## magnesium hexafluorozirconate (Fm-3m), P = 5 GPa
PBEsol results
theoretical minimum direct band gap: 6.926 eV

## TiNb (Cmmm)
MACE-MPA-0 (machine-learned potential) results
enthalpy of formation: 0.04 eV atom⁻¹